Formula; System; Method; Remark; Result
gas-phase oxidative addition IrCp(CO) + SiH4 → IrH(SiH3)Cp(CO); -; ωB97X-D3(BJ); -; "transition-state entropy at 298 K and 1 bar (relative to the separated reactants, triplet path) -129.9 J/(mol K); zero-point contribution to the transition-state enthalpy (relative to the separated reactants, triplet path) -4.3 kJ/mol"
ligand-exchange pathway from Rh(CH2CHCH2)3 + AlH3 to RhH(CH2CHCH2)2 + AlH2(CH2CHCH2) in the gas phase; -; ωB97X-D3(BJ); -; "molar entropy of the transition structure for elementary step 1 of 2 on the singlet PES relative to the separated reactants (298 K, 1 bar) -159.1 J/(mol K); change in zero-point energy from the free reactants to the transition state of step 1 of 2 on the singlet surface 8.4 kJ mol⁻¹"
gas-phase reaction Hf(CH3O)3Cp + HOSiH2OSiH2OH → Hf(OSiH2OSiH2OH)(CH3O)3 + CpH; "path: direct proton transfer from the second OH; second reactant: a molecular model of a pair of neighbouring silanols; surface modeled: silica"; ωB97X-D3(BJ); -; "molar entropy of the transition structure for elementary step 2 of 2 on the singlet PES relative to the separated reactants (298 K, 1 bar) -228.3 J/(mol K); change in zero-point energy from the free reactants to the transition state of step 2 of 2 on the singlet surface -2.3 kJ mol⁻¹"
gas-phase reaction HN(CH3)2 + Si(OCH3)(OSiH3)3 → CH3OH + Si(OSiH3)3(N(CH3)2); "second reactant: a molecular model of a methoxy group; surface modeled: silica"; ωB97X-D3(BJ); -; "molar entropy of the transition structure for elementary step 2 of 2 on the singlet PES relative to the separated reactants (298 K, 1 bar) -235.0 J/(mol K); change in zero-point energy from the free reactants to the transition state of step 2 of 2 on the singlet surface 3.4 kJ mol⁻¹"
ligand-exchange pathway from Al(C2H5)3 + AlH3 to AlH(C2H5)2 + AlH2(C2H5) in the gas phase; -; ωB97X-D3(BJ); -; "molar entropy of the transition structure for elementary step 2 of 2 on the singlet PES relative to the separated reactants (298 K, 1 bar) -157.6 J/(mol K); change in zero-point energy from the free reactants to the transition state of step 2 of 2 on the singlet surface 14.0 kJ mol⁻¹"
gas-phase oxygen transfer Ru(dmbd)(CO)2 + N2O → RuO(dmbd)(CO)2 + N2; dmbd: 2,3-dimethylbutadiene; ωB97X-D3(BJ); spin-contaminated; "transition-state entropy at 298 K and 1 bar (relative to the separated reactants, singlet path) -149.5 J/(mol K); zero-point contribution to the transition-state enthalpy (relative to the separated reactants, singlet path) -6.3 kJ/mol"
the gas-phase ligand exchange RhCl(CO)2 + BH3 → RhH(CO)2 + BH2Cl; -; ωB97X-D3(BJ); -; "molar entropy of the transition structure for elementary step 2 of 2 on the singlet PES relative to the separated reactants (298 K, 1 bar) -162.1 J/(mol K); change in zero-point energy from the free reactants to the transition state of step 2 of 2 on the singlet surface 12.4 kJ mol⁻¹"
the gas-phase reaction Al(CH3CH(CH3)O)(CH3)2 + cyclo[OSiH2OSiH2OSiH2] → Al(OSiH2OSiH2OSiH2OCH(CH3)2)(CH3)2; "second reactant: a molecular model of a siloxane ring of three Si; surface modeled: silica"; ωB97X-D3(BJ); -; "molar entropy of the transition structure for elementary step 2 of 2 on the singlet PES relative to the separated reactants (298 K, 1 bar) -221.1 J/(mol K); change in zero-point energy from the free reactants to the transition state of step 2 of 2 on the singlet surface 8.9 kJ mol⁻¹"
gas-phase ligand exchange WOCl4 + Al(N(CH3)2)3 → WO(N(CH3)2)Cl3 + Al(N(CH3)2)2Cl; -; ωB97X-D3(BJ); -; "molar entropy of the transition structure for elementary step 2 of 2 on the singlet PES relative to the separated reactants (298 K, 1 bar) -190.1 J/(mol K); change in zero-point energy from the free reactants to the transition state of step 2 of 2 on the singlet surface 6.5 kJ mol⁻¹"